Compound  Theory  Remark  Thermodynamic energy threshold E_thr at 0 K [eV]
dissociative electron capture by gaseous WF4Cl to give WF3Cl + F⁻  ωB97M-V//ωB97X-D3(BJ)  not checked against measurements; a ground state's spin is unsure  1.45
the gas-phase dissociative electron attachment e⁻ + InMeEt → InMe⁻ + C2H5  ωB97M-V//ωB97X-D3(BJ)  not checked against measurements  0.79
the gas-phase dissociative ionization e⁻ + Ga(iPr)3 → Ga(iPr)2 + iPr⁺ + 2 e⁻  ωB97M-V//ωB97X-D3(BJ)  not checked against measurements  10.00
gas-phase dissociative electron attachment e⁻ + SiH2MeCl → SiHMeCl + H⁻  r2SCAN-D4//ωB97X-D3(BJ)  not checked against measurements  3.05
gas-phase dissociative electron attachment e⁻ + ZnMe(SiH3) → ZnMe + SiH3⁻  ωB97M-V//ωB97X-D3(BJ)  not checked against measurements  1.58
dipolar dissociation (DD) channel e⁻ + WCl4(OH) → Cl⁻ + [WCl3(OH)]⁺ + e⁻ (gas phase)  PBE0-D3(BJ)//ωB97X-D3(BJ)  not checked against measurements  7.31
gas-phase dissociative electron attachment e⁻ + CoCp(PH3) → Co(PH3) + Cp⁻  ωB97M-V//ωB97X-D3(BJ)  not checked against measurements; a ground state's spin is unsure  2.17
gas-phase ion-pair formation e⁻ + Sc(MeCp)3 → Sc(MeCp)2⁺ + MeCp⁻ + e⁻  PBE0-D3(BJ)//ωB97X-D3(BJ)  not checked against measurements  6.30
the gas-phase ion-pair formation e⁻ + Cu(PMe3) → Cu⁻ + PMe3⁺ + e⁻  B2GP-PLYP-D3(BJ)//ωB97X-D3(BJ)  not checked against measurements  7.51
the gas-phase ion-pair formation e⁻ + SiHCl3 → SiCl3⁺ + H⁻ + e⁻  ωB97M-V//ωB97X-D3(BJ)  not checked against measurements  10.92
gas-phase ion-pair formation e⁻ + GaCl2(OPh) → GaCl2⁻ + OPh⁺ + e⁻  PBE0-D3(BJ)//ωB97X-D3(BJ)  not checked against measurements  8.48
dipolar dissociation (DD) channel e⁻ + SiHClI2 → I⁻ + [SiHClI]⁺ + e⁻ (gas phase)  CCSD(T)//ωB97X-D3(BJ)  not checked against measurements  7.59